Simulation summary

Au7 Pt2 in P3̄1m, trigonal
functional: EAM (force field)
Hill shear modulus: 28.05 GPa
Young's modulus (Voigt–Reuss–Hill average): 79.71 GPa
elastic modulus C11: 224.1 GPa
elastic modulus C12: 154.3 GPa
elastic modulus C13: 137.0 GPa
elastic modulus C33: 207.9 GPa

Cu2 Ge2 S1 Se3 in Cmmm, orthorhombic
functional: PET-OMat-S (machine-learned potential)
Hill shear modulus: 33.79 GPa
Young's modulus (Voigt–Reuss–Hill average): 87.99 GPa
Hill-averaged Poisson ratio: 0.302
polycrystalline longitudinal sound velocity: 4.461 km/s
polycrystalline shear wave velocity: 2.376 km/s
Debye characteristic temperature from elastic data: 297.4 K

Ba4 O12 Ru3 Ti1 in R3̄m, rhombohedral
functional: MACE-MPA-0 (machine-learned potential)
Hill shear modulus: 43.36 GPa
Young's modulus (Voigt–Reuss–Hill average): 114.6 GPa
elastic modulus C11: 177.3 GPa
elastic modulus C12: 72.22 GPa
elastic modulus C13: 66.11 GPa
elastic modulus C33: 201.8 GPa

α-CO in P213
functional: r2SCAN+rVV10
Hill shear modulus: 1.94 GPa
Young's modulus (Voigt–Reuss–Hill average): 5.14 GPa
elastic modulus C11: 5.83 GPa
elastic modulus C12: 4.33 GPa
elastic modulus C44: 3.60 GPa
observed: C11 2.41 GPa (α, 61 K, ultrasonic), C12 1.44 GPa (α, 61 K, ultrasonic)

Ca1 Pb1 Te2 in P4/mmm, tetragonal
functional: optB88-vdW
Hill shear modulus: 21.54 GPa
Young's modulus (Voigt–Reuss–Hill average): 54.41 GPa
elastic modulus C11: 69.24 GPa
elastic modulus C12: 37.11 GPa
elastic modulus C13: 7.47 GPa

Ta3 Ti2 W3 in Immm, orthorhombic
functional: PET-OMat-S (machine-learned potential)
Hill shear modulus: 48.46 GPa
Young's modulus (Voigt–Reuss–Hill average): 134.0 GPa
Hill-averaged Poisson ratio: 0.383
polycrystalline longitudinal sound velocity: 4.196 km/s
polycrystalline shear wave velocity: 1.829 km/s
Debye characteristic temperature from elastic data: 238.9 K

Li2 Se3 Si1 in Cc, monoclinic
functional: PET-OMat-S+D3(BJ) (machine-learned potential)
Hill shear modulus: 13.01 GPa
Young's modulus (Voigt–Reuss–Hill average): 34.65 GPa
Hill-averaged Poisson ratio: 0.332
polycrystalline longitudinal sound velocity: 3.829 km/s
polycrystalline shear wave velocity: 1.919 km/s
Debye characteristic temperature from elastic data: 229.2 K

La4 P1 Se3 in I4/mmm, tetragonal
functional: PET-MAD-S 1.6 (machine-learned potential)
Hill shear modulus: 36.28 GPa
Young's modulus (Voigt–Reuss–Hill average): 92.74 GPa
elastic modulus C11: 170.8 GPa
elastic modulus C12: 23.12 GPa
elastic modulus C13: 19.58 GPa
elastic modulus C33: 161.3 GPa